| Formula | Space group | Case | Theory | Remark | Lowest optical phonon at the zone centre (negative if imaginary) [cm⁻¹] |
|---|---|---|---|---|---|
| In₄Al₃NAs₆ | R3m, No. 160 | - | PET-OMat-S (machine-learned potential) | - | 27.69 |
| ThCr2Si2-type BaPd2As2 | I4/mmm | at 3 GPa | PET-OMAD-S (machine-learned potential) | - | 17.62 |
| KBaMo₆S₆ | P-6, No. 174 | - | DFT-PBEsol | - | 61.34 |
| Sr₂Ni₃Sb₄ | P-4m2, No. 115 | - | PET-OMat-S (machine-learned potential) | - | -36.57 |
| Ni₄In₅ | I4/mmm, No. 139 | - | DFT-PBEsol | - | -73.45 |
| Y₆FeO₁₂ | R-3, No. 148 | - | MACE-MPA-0 (machine-learned potential) | - | 112.2 |
| ZnNiN | P4/mmm, No. 123 | - | DFT-PBEsol | - | 62.87 |
| Sr₄PbSeI₂ | P2/m, No. 10 | - | SevenNet-0 (machine-learned potential) | doubtful: it relaxed to a cell whose proportions differ from the given one's by over 8% | 22.53 |
| Ru₂Rh₃Ag₃ | Pmm2, No. 25 | - | SevenNet-l3i5 (machine-learned potential) | - | 55.12 |
| YInPb2O7 | Imma | - | DFT-PBEsol | - | 41.56 |
| BaSr₃Sc₂O₆ | C2, No. 5 | - | SevenNet-l3i5 (machine-learned potential) | - | -38.03 |
| Cu₂PbSeS₂ | Cc, No. 9 | - | DFT-PBEsol | - | 36.22 |
| C₂As₂F₁₂N₂Te₄ | P2₁/c, No. 14 | - | rVV10 | - | 19.90 |
| NiIrPt₄Al₈ | P2/m, No. 10 | - | DFT-PBEsol | - | 71.12 |
| Ag₅FI₄ | I4/mmm, No. 139 | - | PET-MAD-S 1.6+D3(BJ) (machine-learned potential) | - | -37.68 |
| C₉Cl₅N | P-1, No. 2 | - | rVV10 | - | 24.22 |